Formula	Space group	Case	Functional	Remark	Effective mass of electrons [m_e]
Li2MgBrCl3	Amm2	-	hybrid DFT (HSE06)	-	0.37
tetragonal Rb2SeBr4	No. 139	-	BLYP	-	0.90
monoclinic Ba6Te2S3Se	No. 5	-	MS0	doubtful	0.44
KRbAl2Te4	P2/m	-	DFT (r2SCAN)	-	0.67
Mg4SSeTe2	Amm2	-	r²SCAN+SOC	-	0.27
orthorhombic CsLi2Sb	No. 59	-	DFT (r2SCAN)	-	0.28
rhombohedral SrZnC2O6	No. 148	-	BEEF-vdW	-	0.96
monoclinic ScAsSe3	No. 11	-	optB88-vdW	doubtful	0.18
monoclinic AgAlGeSe2S2	No. 5	-	WC	doubtful	0.54
trigonal In2GaN3	No. 164	on the lattice of Sc2GaN3	GLLB-SC	-	0.16
tetragonal AgHg2GaS4	No. 121	-	hybrid DFT (HSE06)	-	0.12
monoclinic ordered Cs0.5Rb0.5I0.25Br0.75	No. 8	-	DFT (r2SCAN)	-	0.39
cubic Sr2LaFeO6	No. 225	-	DFT-PBEsol	not the ground state	0.92
tetragonal Zn2AsI	No. 122	-	r²SCAN+D3(BJ)	-	0.14
tetragonal RbMgAgTe2	No. 119	-	DFT (LDA)	-	0.15
rhombohedral CoTaO3	No. 148	-	DFT-PBEsol	doubtful: the gap is so narrow that the bands may be inverted	1.49